DFT-PBEsol run on Ni₂Si in No. 62, antisite disorder, long-range order parameter S = 0.51, with 1 fully ordered and 0 fully disordered (remark: the lattice partly rebuilt itself on relaxing; a cell changed shape, which a film might not allow) finished: mass per unit volume = 7.51 g/cm3, relative volume difference from the pristine crystal with the same number of sites (uncertain by 0.5 percentage points or more) = 1.3 %
harmonic transition-state theory on optB88-vdW//rev-vdW-DF2 run on cyclo[C(C(CH)(CH₂))CH(O)CHC(C)CHCH](ads) → cyclo[C(C(C)(CH₂))CH(O)CHC(C)CHCH](ads) + H(ads) on Ru(0001) (remark: the same calculation in rev-vdW-DF2 missed its lab check on barriers) finished: log10(k1/s⁻¹), forward step, T = 200 °C = 8.5, log10(k1/s⁻¹), forward step, T = 300 °C = 9.3, log10(k1/s⁻¹), forward step, T = 400 °C = 9.8, 300 °C reverse rate constant per site at unit coverages, log10(k/s⁻¹) = 7.0
transition-state theory on r²SCAN+rVV10 run on clean GaAs (110), reaction AsH3(g) → AsH2* + H* (dissociative adsorption; AsH2 goes to the Ga atom and H to the As atom) at two bonded surface atoms (bare Ga and bare As), 1.35 nm² surface cell (remark: this method missed its lab check on barriers) finished: log10 of the rate in s⁻¹ per unoccupied site for gas-phase reactant at 1 Torr crossing the barrier at 400 °C = -1.6, log10 of the rate in s⁻¹ per unoccupied site for gas-phase reactant at 1 Torr crossing the barrier at 550 °C = -0.7, log10 of the rate in s⁻¹ per unoccupied site for gas-phase reactant at 1 Torr crossing the barrier at 700 °C = -0.2, log10 k_ads→TS (k in s⁻¹) at 400 °C = 4.2, log10 k_ads→TS (k in s⁻¹) at 550 °C = 5.7, log10 k_ads→TS (k in s⁻¹) at 700 °C = 6.7
DFT-r2SCAN run on regular In-O bond near the a-HfO₂/a-InGaZn₄O₇ interface, 0.7 Å into the amorphous InGaZn4O7 from interface 2, total charge 0, reaction: among the atoms of In-O + HF, a step that breaks Ga-F, Zn-O, Zn-O, Zn-O, O-Hf, Hf-O, Hf-O and O-H and forms Zn-F, Zn-O, Zn-O, O-Hf, O-Hf, Hf-O, Hf-O and O-H (remark: one path at one site in one model; an end point may not be fully relaxed; may include a change elsewhere in the stack; not checked against measurements) finished: IS energy referenced to the separated reactants, neutral site and gas-phase HF = -1.01 eV, final-state energy relative to the isolated neutral site and gas-phase HF = -0.84 eV
r²SCAN on r²SCAN+rVV10 geometries run on clean (100) surface of silicon with p(2×2) ordering of buckled dimers, surface Si atom (bonded to 3 Si, and to Se of the adsorbate; 0.3 Å below the adsorbate-free surface's top heavy atom) beside reacted H2Se (split into HSe (on Si) and H (on Si)), adsorption density 0.85 nm⁻² (remark: other products may be lower) finished: Bader charge on Si in the ground state = 0.50 e, Bader atomic charge q(Si) in the core-hole final state, hole charge counted = -0.85 e
r²SCAN+rVV10 run on (2×1)-reconstructed Ge(100) surface with each dimer atom capped by a single H, etch step (*Ge)2(*GeH)GeH + HCl(g) → (*Ge)(*GeH)GeHCl + *GeH (HCl breaking the Ge-Ge back bond), 1.28 nm² surface cell finished: Ge-Cl distance at the transition state (a bond that the reaction forms) = 3.04 Å, Ge-H distance at the transition state (a bond that the reaction forms) = 1.74 Å, scissile Cl–H bond length in the transition structure = 1.99 angstrom, TS bond distance of the Ge–Ge bond cleaved in the reaction = 2.92 angstrom, lower-bound value of the transition structure's imaginary frequency = 337 cm-1
HSE06 on r²SCAN+rVV10 geometries run on aluminum and tantalum co-doped o-HfO₂ (Pbcn), dopant contents 6.25% Al and 6.25% Ta of cation sites, cell and ions relaxed to zero stress, single Hf₂₈Al₂Ta₂O₆₄ SQS cell (remark: not checked against measurements) finished: energy referenced to the polar Pca21 structure = -36.0 meV per formula unit
a collision-limit estimate on PBE0-D3(BJ) run on gas-phase reaction [Be(OEt)2]2 → 2 Be(OEt)2 (remark: not checked against measurements) finished: log₁₀ of the upper-bound high-pressure-limit rate coefficient in s⁻¹ at 200 °C = -5.3, log₁₀ of the upper-bound high-pressure-limit rate coefficient in s⁻¹ at 300 °C = -0.7, log₁₀ of the upper-bound high-pressure-limit rate coefficient in s⁻¹ at 400 °C = 2.5